First-principles data

| crystal | space group | case | functional | remark | result |
|---|---|---|---|---|---|
| ferroelectric orthorhombic HfO$_{2}$ | - | Zr at an interstitial site (Zr$_{\mathrm{i}}$), in the lowest form on its migration path | r²SCAN | depends on the cell's size; a rival form or path lies close; not checked against measurements | minimum eigenvalue of the elastic dipole tensor P(q = +4), electron chemical potential at the VBM (positive for a defect that expands the host) 29.3 eV; elastic dipole P$_{mid}$ (intermediate eigenvalue, positive for outward expansion of the crystal), charge +4, E$_{F}$ = VBM 38.1 eV; largest principal elastic dipole component, q = +4, Fermi level referenced to and set at the VBM (positive sign for lattice dilation) 54.6 eV |
| InGaZnO4 | P2/m | F on O's site next to Li on Zn's site, with its cations ordered, in its lowest form at each charge | HSEsol | the supercell may bias an open shell's anisotropy; not checked against measurements | minimum eigenvalue of the elastic dipole tensor P(q = +2), electron chemical potential at the VBM (positive for a defect that expands the host) 1.3 eV; elastic dipole P$_{mid}$ (intermediate eigenvalue, positive for outward expansion of the crystal), charge +2, E$_{F}$ = VBM 5.2 eV; largest principal elastic dipole component, q = +2, Fermi level referenced to and set at the VBM (positive sign for lattice dilation) 10.4 eV |
| L12 Al$_{3}$Sc | - | substitutional Ga on the Al site (GaAl) | RPBE | not checked against measurements | lowest eigenvalue of the elastic dipole tensor (positive for lattice expansion) -0.2 eV; intermediate principal elastic dipole component (sign convention: positive = expansive) -0.2 eV; maximum eigenvalue of the elastic dipole tensor P$_{ij}$ (positive = expansive) 0.1 eV |
| corundum (Al$_{2}$O$_{3}$) | - | H–Mg complex (H$_{\mathrm{i}}$–Mg$_{\mathrm{Al}}$), in its lowest form at each charge | DD-r²SCAN | not checked against measurements | P$_{min}$ (q = 0), lowest principal value of the elastic dipole tensor P$_{ij}$ (P > 0 for expansion) 6.2 eV; second-largest principal component of the elastic dipole tensor for charge state 0 (positive if the defect expands the lattice) 12.2 eV; highest principal component of the elastic dipole tensor, P$_{max}$ (charge state 0, positive for expansion of the host) 13.1 eV |
| anatase (TiO$_{2}$) | - | substitutional Sb on the Ti site (SbTi), in its lowest form at each charge | r²SCAN | not checked against measurements | minimum eigenvalue of the elastic dipole tensor P(q = +1), electron chemical potential at the VBM (positive for a defect that expands the host) 6.4 eV; elastic dipole P$_{mid}$ (intermediate eigenvalue, positive for outward expansion of the crystal), charge +1, E$_{F}$ = VBM 6.4 eV; largest principal elastic dipole component, q = +1, Fermi level referenced to and set at the VBM (positive sign for lattice dilation) 7.2 eV |
| wurtzite GaN | P63mc | B on Ga's site next to F on N's site, in its lowest form at each charge | DD-r²SCAN | not checked against measurements | minimum eigenvalue of the elastic dipole tensor P(q = +2), electron chemical potential at the VBM (positive for a defect that expands the host) -14.2 eV; elastic dipole P$_{mid}$ (intermediate eigenvalue, positive for outward expansion of the crystal), charge +2, E$_{F}$ = VBM -7.4 eV; largest principal elastic dipole component, q = +2, Fermi level referenced to and set at the VBM (positive sign for lattice dilation) 5.3 eV |
| HfZrO4 | Pc | vacancy of O, an ordered alloy, in its lowest form at each charge | r²SCAN | the supercell may bias an open shell's anisotropy; not checked against measurements | minimum eigenvalue of the elastic dipole tensor P(q = +1), electron chemical potential at the VBM (positive for a defect that expands the host) -4.1 eV; elastic dipole P$_{mid}$ (intermediate eigenvalue, positive for outward expansion of the crystal), charge +1, E$_{F}$ = VBM -1.4 eV; largest principal elastic dipole component, q = +1, Fermi level referenced to and set at the VBM (positive sign for lattice dilation) 1.2 eV |
| beta-Si3N4 | P63/m | Sb on N's site, in its lowest form at each charge | HSE | not checked against measurements | minimum eigenvalue of the elastic dipole tensor P(q = -2), electron chemical potential at the VBM (positive for a defect that expands the host) 7.4 eV; elastic dipole P$_{mid}$ (intermediate eigenvalue, positive for outward expansion of the crystal), charge -2, E$_{F}$ = VBM 26.1 eV; largest principal elastic dipole component, q = -2, Fermi level referenced to and set at the VBM (positive sign for lattice dilation) 36.6 eV |
| NiSi2 | Fm-3m | P on Si's site next to a vacancy of Si, in the lowest form on its migration path | GGA-PBEsol | not checked against measurements | lowest eigenvalue of the elastic dipole tensor (positive for lattice expansion) -10.3 eV; intermediate principal elastic dipole component (sign convention: positive = expansive) -9.4 eV; maximum eigenvalue of the elastic dipole tensor P$_{ij}$ (positive = expansive) -8.4 eV |
| w-AlN | - | vacancy–O complex (VN–ON), in its lowest form at each charge | HSE | not checked against measurements | minimum eigenvalue of the elastic dipole tensor P(q = -1), electron chemical potential at the VBM (positive for a defect that expands the host) -2.0 eV; elastic dipole P$_{mid}$ (intermediate eigenvalue, positive for outward expansion of the crystal), charge -1, E$_{F}$ = VBM 4.4 eV; largest principal elastic dipole component, q = -1, Fermi level referenced to and set at the VBM (positive sign for lattice dilation) 4.8 eV |
| hafnon (HfSiO$_{4}$) | - | Ga at an interstitial site (Ga$_{\mathrm{i}}$), in the lowest form on its migration path | r²SCAN | not checked against measurements | minimum eigenvalue of the elastic dipole tensor P(q = +3), electron chemical potential at the VBM (positive for a defect that expands the host) 12.1 eV; elastic dipole P$_{mid}$ (intermediate eigenvalue, positive for outward expansion of the crystal), charge +3, E$_{F}$ = VBM 12.9 eV; largest principal elastic dipole component, q = +3, Fermi level referenced to and set at the VBM (positive sign for lattice dilation) 22.8 eV |
| cubic BAs | No. 216 | As monovacancy (VAs), in its lowest form at each charge | HSE | the same atoms are lower as another defect; not checked against measurements | P$_{min}$ (q = 0), lowest principal value of the elastic dipole tensor P$_{ij}$ (P > 0 for expansion) -4.8 eV; second-largest principal component of the elastic dipole tensor for charge state 0 (positive if the defect expands the lattice) -3.6 eV; highest principal component of the elastic dipole tensor, P$_{max}$ (charge state 0, positive for expansion of the host) 2.2 eV |
| rocksalt MgO | - | substitutional Zn on the Mg site (ZnMg), in its lowest form at each charge | HSE | the supercell may bias an open shell's anisotropy; not checked against measurements | minimum eigenvalue of the elastic dipole tensor P(q = +1), electron chemical potential at the VBM (positive for a defect that expands the host) 0.3 eV; elastic dipole P$_{mid}$ (intermediate eigenvalue, positive for outward expansion of the crystal), charge +1, E$_{F}$ = VBM 0.3 eV; largest principal elastic dipole component, q = +1, Fermi level referenced to and set at the VBM (positive sign for lattice dilation) 3.2 eV |
| monoclinic Ga$_{2}$O$_{3}$ | - | Ti–C complex (TiGa–CO), in its lowest form at each charge | DD-r²SCAN | not checked against measurements | minimum eigenvalue of the elastic dipole tensor P(q = +1), electron chemical potential at the VBM (positive for a defect that expands the host) -3.4 eV; elastic dipole P$_{mid}$ (intermediate eigenvalue, positive for outward expansion of the crystal), charge +1, E$_{F}$ = VBM 9.4 eV; largest principal elastic dipole component, q = +1, Fermi level referenced to and set at the VBM (positive sign for lattice dilation) 12.6 eV |
| BN | No. 216 | substitutional vanadium on the B site, in its lowest form at each charge | HSE | not checked against measurements | minimum eigenvalue of the elastic dipole tensor P(q = +1), electron chemical potential at the VBM (positive for a defect that expands the host) 24.2 eV; elastic dipole P$_{mid}$ (intermediate eigenvalue, positive for outward expansion of the crystal), charge +1, E$_{F}$ = VBM 24.2 eV; largest principal elastic dipole component, q = +1, Fermi level referenced to and set at the VBM (positive sign for lattice dilation) 28.4 eV |
| θ-CuAl$_{2}$ | - | substitutional Mo on the Al site (MoAl) | RPBE | not checked against measurements | lowest eigenvalue of the elastic dipole tensor (positive for lattice expansion) -3.9 eV; intermediate principal elastic dipole component (sign convention: positive = expansive) -1.9 eV; maximum eigenvalue of the elastic dipole tensor P$_{ij}$ (positive = expansive) -0.5 eV |
| B20 CoSi | No. 198 | substitutional S on the Co site (SCo) | RPBE | not checked against measurements | lowest eigenvalue of the elastic dipole tensor (positive for lattice expansion) 9.8 eV; intermediate principal elastic dipole component (sign convention: positive = expansive) 12.7 eV; maximum eigenvalue of the elastic dipole tensor P$_{ij}$ (positive = expansive) 15.5 eV |
| bcc Mo | - | He at an interstitial site (He$_{\mathrm{i}}$), in the lowest form on its migration path | GGA-PBEsol | this method missed its lab check | lowest eigenvalue of the elastic dipole tensor (positive for lattice expansion) 9.7 eV; intermediate principal elastic dipole component (sign convention: positive = expansive) 10.0 eV; maximum eigenvalue of the elastic dipole tensor P$_{ij}$ (positive = expansive) 10.0 eV |
| 4H-SiC | No. 186 | substitutional Cr on the Si site (CrSi), in its lowest form at each charge | r²SCAN | not checked against measurements | minimum eigenvalue of the elastic dipole tensor P(q = -1), electron chemical potential at the VBM (positive for a defect that expands the host) 4.5 eV; elastic dipole P$_{mid}$ (intermediate eigenvalue, positive for outward expansion of the crystal), charge -1, E$_{F}$ = VBM 6.6 eV; largest principal elastic dipole component, q = -1, Fermi level referenced to and set at the VBM (positive sign for lattice dilation) 9.3 eV |
| bixbyite In$_{2}$O$_{3}$ | No. 206 | F–C complex (FO–CO), in its lowest form at each charge | HSE | the pair may not be bound; not checked against measurements | minimum eigenvalue of the elastic dipole tensor P(q = +3), electron chemical potential at the VBM (positive for a defect that expands the host) 10.2 eV; elastic dipole P$_{mid}$ (intermediate eigenvalue, positive for outward expansion of the crystal), charge +3, E$_{F}$ = VBM 19.3 eV; largest principal elastic dipole component, q = +3, Fermi level referenced to and set at the VBM (positive sign for lattice dilation) 22.6 eV |
| Si-I | - | F–C complex (F$_{\mathrm{i}}$–C$_{\mathrm{Si}}$), in its lowest form at each charge | DD-r²SCAN | - | minimum eigenvalue of the elastic dipole tensor P(q = -1), electron chemical potential at the VBM (positive for a defect that expands the host) -11.7 eV; elastic dipole P$_{mid}$ (intermediate eigenvalue, positive for outward expansion of the crystal), charge -1, E$_{F}$ = VBM -11.0 eV; largest principal elastic dipole component, q = -1, Fermi level referenced to and set at the VBM (positive sign for lattice dilation) -10.5 eV |
| CuAu-type In$_{0.5}$Ga$_{0.5}$As | - | vacancy–P complex (VAs–PAs), an ordered alloy, in the lowest form on its migration path | HSE | a rival form or path lies close; not checked against measurements | minimum eigenvalue of the elastic dipole tensor P(q = +1), electron chemical potential at the VBM (positive for a defect that expands the host) -12.4 eV; elastic dipole P$_{mid}$ (intermediate eigenvalue, positive for outward expansion of the crystal), charge +1, E$_{F}$ = VBM -6.0 eV; largest principal elastic dipole component, q = +1, Fermi level referenced to and set at the VBM (positive sign for lattice dilation) 2.2 eV |
| sinoite (Si$_{2}$N$_{2}$O) | - | vacancy–F complex (VSi–FO), in its lowest form at each charge | HSE | the supercell may bias an open shell's anisotropy; not checked against measurements | minimum eigenvalue of the elastic dipole tensor P(q = -1), electron chemical potential at the VBM (positive for a defect that expands the host) 1.8 eV; elastic dipole P$_{mid}$ (intermediate eigenvalue, positive for outward expansion of the crystal), charge -1, E$_{F}$ = VBM 4.2 eV; largest principal elastic dipole component, q = -1, Fermi level referenced to and set at the VBM (positive sign for lattice dilation) 8.6 eV |
| alpha-quartz SiO$_{2}$ | - | F–N complex (F$_{\mathrm{i}}$–N$_{\mathrm{O}}$), in its lowest form at each charge | r²SCAN | the supercell may bias an open shell's anisotropy; not checked against measurements | minimum eigenvalue of the elastic dipole tensor P(q = +1), electron chemical potential at the VBM (positive for a defect that expands the host) 0.2 eV; elastic dipole P$_{mid}$ (intermediate eigenvalue, positive for outward expansion of the crystal), charge +1, E$_{F}$ = VBM 2.4 eV; largest principal elastic dipole component, q = +1, Fermi level referenced to and set at the VBM (positive sign for lattice dilation) 3.9 eV |